Simulation summary

crystal & space group & functional & result \\
\hline
Sc$_3$NiRh$_2$Ga$_3$ & P$\bar{6}$2m & r²SCAN & abs(C$_Q$) for Ni 15.1 MHz; highest pure quadrupole resonance frequency of nickel 7.54 MHz; Rh-site V$_{zz}$ 10.3 ×10²¹ V/m²; (V$_{xx}$ − V$_{yy}$)/V$_{zz}$ at the Rh site 0.00; Ga-site V$_{zz}$ 2.31 ×10²¹ V/m²; (V$_{xx}$ − V$_{yy}$)/V$_{zz}$ at the Ga site 0.35 \\
CoRuZnGe & F$\bar{4}$3m & r²SCAN & volume-normalized absorption cross section of a small nanosphere in water (400–700 nm) 19 μm²/μm³; volume-normalized absorption cross section of a small nanosphere in water (700–1350 nm) 5.1 μm²/μm³ \\
NdAu₂In & Fm3̄m, cubic & r²SCAN & λ at the reflectance dip 390 nm; reflectivity at the dip wavelength 40 % \\
Zr4In3Al & P4/mmm & r²SCAN & R(450 nm) 46 %; R(550 nm) 46 %; R(633 nm) 49 %; R(650 nm) 49 % \\
Ba$_2$GeBi$_5$ & I4mm & r²SCAN+rVV10 & R(450 nm) 57 %; R(550 nm) 61 %; R(633 nm) 58 %; R(650 nm) 58 % \\
Sc$_5$HfRh$_6$ & Cmmm & r²SCAN & ρλ figure of merit along the worst transport axis 13.7 ×10⁻¹⁶ Ω m² \\
Ca$_{12}$Au$_6$Al & Im$\bar{3}$ & r²SCAN & volume-normalized absorption cross section of a small nanosphere in water (400–700 nm) 39 μm²/μm³; volume-normalized absorption cross section of a small nanosphere in water (700–1350 nm) 6.9 μm²/μm³ \\
Sr$_2$CuCrO$_3$S & P4/nmm & r²SCAN & electron density-of-states effective mass 4.4 m₀; effective density of states in the conduction band at 300 K 2.3e+20 per cm³; separation between the lowest conduction band and the next one of the same spin 0.00 eV; effective mass of holes 3.9 m₀; effective hole mass for density of states calculations 6.1 m₀; N$_V$ (300 K) 3.8e+20 per cm³ \\
Mg14InGa & P4/mmm & r²SCAN & DOS at the Fermi level 0.40 per eV per atom \\
C$_{10}$H$_{12}$N$_6$O & C2/c & HSE & calculated band gap 2.58 eV \\
Ag$_3$ScF$_6$ & P6$_3$22 & r²SCAN & rate of change of the band gap with pressure -19.5 meV/GPa; calculated change in band gap per unit volumetric strain 0.92 eV; incompressibility K 47.2 GPa \\
RbCu$_2$F$_4$ & I4$_1$/a & r²SCAN & site-resolved magnetic moment (Cu) 0.41 μ_B; site-resolved magnetic moment (F) 0.05 μ_B \\
Mg2Au8Ga & Immm & r²SCAN & electron occupation of the 5d subshell per gold atom 9.7; gold 5d band centre (filled states only, Fermi level at zero) -4.71 eV; electron occupation of the 4s subshell per gallium atom 1.4; gallium 4s band centre (filled states only, Fermi level at zero) -7.37 eV; electron occupation of the 4p subshell per gallium atom 2.7; gallium 4p band centre (filled states only, Fermi level at zero) -4.19 eV \\
BaHfH6 & P2/c & r²SCAN & electron occupation of the 5p subshell per barium atom 6.0; DOS-weighted average of E − E$_{VBM}$ over occupied Ba 5p states -11.32 eV; electron occupation of the 5d subshell per hafnium atom 2.8; DOS-weighted average of E − E$_{VBM}$ over occupied Hf 5d states -1.49 eV; electron occupation of the 1s subshell per hydrogen atom 1.3; DOS-weighted average of E − E$_{VBM}$ over occupied H 1s states -1.83 eV \\
Ca$_6$AsP$_2$I$_3$ & C2/m & r²SCAN+rVV10 & m$_e$*[100] 0.44 m₀; electron effective mass along b 0.44 m₀; m$_e$* (⊥ ab) 0.50 m₀ \\
Mg2Hf2Rh3 & R-3m & r²SCAN & ΔH$_f$ -0.73 eV atom⁻¹ \\
ScHf$_2$TiN$_4$ & P2/m & r²SCAN & elastic modulus c$_{11}$ 466 GPa; elastic modulus c$_{12}$ 118 GPa; elastic modulus c$_{13}$ 120 GPa; elastic modulus c$_{22}$ 480 GPa; elastic modulus c$_{23}$ 134 GPa; elastic modulus c$_{33}$ 461 GPa \\
CaAu$_4$Zn$_9$ & I4/mcm & r²SCAN & mean Bader charge on calcium atoms 1.51 e; mean Bader charge on gold atoms -0.97 e; mean Bader charge on zinc atoms 0.26 e \\
HfOsSi & P$\bar{6}$2m & r²SCAN & V/N 15.6 A^3/atom \\
Eu$_2$OCl$_3$ & C2/m & r²SCAN & electron occupation of the 3p subshell per chlorine atom 5.4; chlorine 3p band centre (filled states only, Fermi level at zero) -3.70 eV \\
RbTl$_3$Cl$_4$ & Cmmm & r²SCAN+rVV10 & hole effective mass along b 0.48 m₀; hole effective mass along c 0.49 m₀; hole effective mass along [100] 0.49 m₀ \\
CaLa$_2$InO & P4/mmm & r²SCAN+rVV10 & abs(C$_Q$) for La 41.1 MHz; highest pure quadrupole resonance frequency of lanthanum 8.77 MHz; In-site V$_{zz}$ -2.58 ×10²¹ V/m²; (V$_{xx}$ − V$_{yy}$)/V$_{zz}$ at the In site 0.00; abs(C$_Q$) for In 48.2 MHz; highest pure quadrupole resonance frequency of indium 8.03 MHz \\
Mg$_2$CrWO$_6$ & P2$_1$/c & r²SCAN+U & hull distance 104 meV atom⁻¹; theoretical density 6.26 g/cm3 \\
In$_3$Te$_4$ & P$\bar{4}$3m & r²SCAN+rVV10 & In 5s contribution to N(E$_F$) in states per eV per In atom 0.42; In 5p contribution to N(E$_F$) in states per eV per In atom 0.14; Te 5s contribution to N(E$_F$) in states per eV per Te atom 0.052; Te 5p contribution to N(E$_F$) in states per eV per Te atom 0.36 \\